Simulation summary

NbTeSe (space group Cm) / vdW-DF3-opt2 / DOS within ~0.4 eV of EF: 0.776 states/eV per atom
cubic RuV2Ti (space group No. 216) / LAK / DOS within ~0.4 eV of EF: 1.134 states/eV per atom
YRh4Ga6 (space group P-6m2), Pd substituting for Rh (9-fold site), 1 in 12 / PBEsol / DOS within ~0.4 eV of EF: 0.392 states/eV per atom
Mg7Ga4 (space group P-6m2), Sn substituting for Ga (11-fold site), 1 in 12 / r²SCAN / DOS within ~0.4 eV of EF: 0.282 states/eV per atom